A-type lanthanum sesquioxide, hafnium at the lanthanum position next to zirconium at the lanthanum position, charge +1, spin 1/2, about Cs symmetry, nucleus: La with 7 O at 2.38 to 2.89 Å, 3.49 Å from the atom with the most spin, mean of 2 alike
functional: PBEsol on HSE06 geometries
remark: this charge is never the stable one; the isotropic part lacks core polarization
¹³⁹La isotropic hyperfine coupling constant: 28.4 MHz
axial component T of the ¹³⁹La A-tensor (A∥ = a_iso + 2T): 6.11 MHz

a shorted capacitor of polar (Pca21) ZrO2 (001) between W(110) electrodes, 8 cation planes thick, bcc W strained to fit the film, abrupt single-domain model, polarization counted from cubic fluorite, with 1 O added for each outermost cation at its top interface, polarized away from the top interface
functional: r2SCAN+rVV10
remark: the same calculation in HSE06 missed its lab check
electron Schottky barrier height with polarization pointing away from the interface: 1.93 eV
n-type SBH (polarization into the interface): 1.95 eV
Φp (P pointing away from the interface): 2.49 eV
hole injection barrier at the electrode to which the polarization points: 2.47 eV

clean Cu(110), ordered monolayer of the amine C18H39N (R-NH2 → RNH2*, R = octadecyl), 5.58 molecules per nm², 1 per cell
functional: BEEF-vdW on rev-vdW-DF2 geometries
remark: this kind of calculation missed its lab check; such changes were mostly too negative; a thicker slab binds a little more weakly
overlayer-induced change in work function ΔW: -2.66 eV

alpha-quartz silicon(IV) oxide, gallium at the silicon position next to a lithium interstitial, charge +1, spin 1/2, about C1 symmetry, nucleus: Ga with 4 O at 1.74 to 1.93 Å and 1 Li at 2.63 Å, part of the defect, 1.93 Å from the atom with the most spin
functional: PBEsol on HSE06 geometries
remark: HSE06, which gave the structure, may spread the hole too far; the isotropic part lacks core polarization
Fermi contact term for ⁶⁹Ga: -56.6 MHz
axial hyperfine coupling constant b of ⁶⁹Ga (with A∥ = a + 2b): -1.02 MHz

non-crystalline In–Ga–Zn oxide with [In]:[Ga]:[Zn] = 2:1:2, In atom (with a share of the trapped electrons; neighbours O at 2.21, 2.22, 2.34 and 2.64 Å; nearest metal Ga at 3.09 Å; 1.89 Å from the defect) at an O vacancy (charge 0; the missing O was bonded to 2 In and 1 Zn; nearest metals In at 1.9 Å, Zn at 2.3 Å, Zn at 2.6 Å, In at 2.7 Å and Zn at 3.2 Å)
functional: r2SCAN ΔSCF
remark: not checked against measurements; a learned potential made the glass; it may ionize in a larger cell
ΔBE(In 3d) relative to the In mean in the defect-free film: -0.72 eV

OsAl (Pm-3m, No. 221), Br trapped at a vacancy of Al, Br next to 8 Os and 6 Al, including the vacancy's formation, Br taken from Br2 gas, removed Al referred to the pure element
functional: r2SCAN+rVV10 on rescaled r2SCAN geometries
remark: not checked against measurements
solution energy without ZPE correction: 5.37 eV
solution energy including r2SCAN zero-point energy: 5.39 eV

clean (111) face of In2O3 in the bixbyite structure, etch step *OH + *OH → *O + H2O(g) (H2O forming from OH and a neighbouring OH; once the site has reacted with 2 HF), 1.78 nm² cell
functional: HSE06-D3(BJ)//r2SCAN+rVV10
remark: not checked against measurements; the initial surface may have a lower form; the product is barely a minimum
Ea,rev (from adsorbed products): 0.03 eV

diffusion of the pair of substitutional Ti and a vacancy on Ni sites along the (110) twin boundary in MnP-type NiSi
functional: DFT-r2SCAN
remark: not checked against measurements
migration energy barrier in the [001] direction: 2.42 eV
migration energy barrier in the [1-10] direction: 2.59 eV
migration barrier along the easiest direction, referenced to bulk: 0.17 eV
migration barrier in the easiest direction minus the bulk's, plus the segregation energy: -1.17 eV

c-boron nitride, hydrogen interstitial next to a hydrogen interstitial, charge +1, spin 1/2, about C3v symmetry
functional: PBEsol on HSE06 geometries
remark: this charge is never the stable one
total spin population on the B atoms: 0.28 electrons
total spin population on the H atoms: 0.32 electrons
total spin population on the N atoms: 0.40 electrons

W (Im-3m), Os migration by the vacancy mechanism, on W's site, paired with a vacancy of W
functional: DFT-r2SCAN
remark: this method missed its lab check on differences between solutes
intrinsic diffusion activation energy (equilibrium vacancies): 4.85 eV
Q at fixed vacancy concentration: 1.24 eV

non-crystalline In–Ga–Zn oxide with [In]:[Ga]:[Zn] = 1:3:6, Ga atom (neighbours O at 1.83, 1.87, 1.88 and 1.93 Å; nearest metal Ga at 2.93 Å; 4.08 Å from the defect) at an O vacancy holding one H (charge 0; as H on metal; the missing O was bonded to 1 Ga and 3 Zn; nearest metals Zn at 1.8 Å, Zn at 2.0 Å, Ga at 2.2 Å, Zn at 2.5 Å and Zn at 3.2 Å)
functional: HSE06 on r2SCAN geometries
remark: a learned potential made the glass; this form is never the stable one in HSE06
s-channel spin population in the atom's projector augmented-wave sphere: 0.008 electrons
α minus β p-electron population in the atom's PAW sphere: 0.009 electrons
net spin of d character in the atom's projector augmented-wave sphere: 0.006 electrons

reaction Ir(cyclo[CCHCHCHCH])* → Ir* + cyclo[CCHCHCHCH]* on Si-terminated IrSi(011) (axes b < a < c) precovered with 15.3 Si per nm², 1.57 nm² cell
functional: optB88-vdW//rev-vdW-DF2
remark: the same calculation in rev-vdW-DF2 missed its lab check on clean surfaces' barriers; the saddle has no imaginary mode on a rigid slab; the layer is metastable
coverage-induced shift of the transition-state energy from its clean-surface value, both relative to the gas phase: -1.60 eV